Formula & Space group & System & Method & Remark & Result \\
\hline
extra Ir atom in organosilicate glass (SiCOH) with CH$_{2}$ as a quarter of its bridges & - & Fermi level in the centre of the gap & r2SCAN+rVV10 on r2SCAN geometries & not checked against measurements; the glass is a bond-switching model & charge state with the lowest formation energy 0.00 e \\
BP & F-43m & In on B's site at the P core of the 30° Shockley partial, Burgers vector 1/6⟨112⟩, line along ⟨110⟩, glide plane (111), core structure: glide set, with its core atoms paired along the line, one defect per 12.8 Å of line & HSE06 on r2SCAN geometries & not checked against measurements & most stable charge state at the dislocation core with the Fermi level at mid-gap 0.00 e; ground-state charge of the defect in bulk material away from the dislocation, E$_{F}$ at the middle of the band gap 0.00 e; 0/-2 charge-state transition energy at the dislocation core, referenced to the bulk valence band edge 1.64 eV \\
an extra Ru atom in amorphous WO3 & - & Fermi level at mid-gap & DD-PBE0 on r2SCAN geometries & not checked against measurements; a learned potential made the glass & charge state with the lowest formation energy 3 e \\
Fe interstitial in a-HfO$_{2}$ & - & Fermi level in the centre of the gap & PBEsol on r2SCAN geometries & not checked against measurements; a learned potential made the glass; this method may prefer other sites & charge state with the lowest formation energy 2 e \\
interstitial La in a-SiCN:H with 21 at.% H & - & Fermi level in the centre of the gap & HSE06 on r2SCAN geometries & not checked against measurements; the glass is a bond-switching model; the guest binds to a flaw of the glass in some cells & charge state with the lowest formation energy 1 e \\
Ni interstitial in a-HfSiO$_{4}$ & - & Fermi level in the centre of the gap & PBEsol on r2SCAN geometries & not checked against measurements; a learned potential made the glass & charge state with the lowest formation energy 1 e \\
an extra Ni atom in hydrogenated amorphous silicon carbide (SiC:H) with 42% H & - & Fermi level at mid-gap & DFT (r2SCAN) & not checked against measurements; the glass is a bond-switching model & charge state with the lowest formation energy 0.00 e \\
Al1 N1 & #186 & H_N at a c-type screw threading dislocation, b = [0001], line direction [0001], lowest-energy core found, one defect every 10.0 Å along the line & HSE06 on r2SCAN geometries & not checked against measurements & most stable charge state at the dislocation core with the Fermi level at mid-gap 0.00 e; ground-state charge of the defect in bulk material away from the dislocation, E$_{F}$ at the middle of the band gap 2 e; +2/+1 charge-state transition energy at the dislocation core, referenced to the bulk valence band edge 2.36 eV; +1/0 charge-state transition energy at the dislocation core, referenced to the bulk valence band edge 2.38 eV; 0/-1 charge-state transition energy at the dislocation core, referenced to the bulk valence band edge 3.86 eV; +2/0 charge-state transition energy in the bulk crystal, away from the dislocation, referenced to the bulk valence band edge 3.15 eV \\
an extra Sc atom in fluorosilicate glass (SiOF) with 7% F & - & Fermi level at mid-gap & DD-PBE0 on r2SCAN geometries & not checked against measurements; the glass is a bond-switching model & charge state with the lowest formation energy 2 e \\
interstitial Sn solute atom in amorphous Si:H with c_H = 10 at.% & - & Fermi level in the centre of the gap & PBEsol on r2SCAN geometries & not checked against measurements; a learned potential made the glass; no lower charge was tried; this method may prefer other sites & charge state with the lowest formation energy 0.00 e \\
an extra Ir atom in amorphous Al2SiO5 & - & Fermi level at mid-gap & PBEsol on r2SCAN geometries & not checked against measurements; a learned potential made the glass & charge state with the lowest formation energy 1 e \\
Ru interstitial in a-CaMgSi$_{2}$O$_{6}$ & - & Fermi level in the centre of the gap & HSE06 on r2SCAN geometries & not checked against measurements; a learned potential made the glass & charge state with the lowest formation energy 2 e \\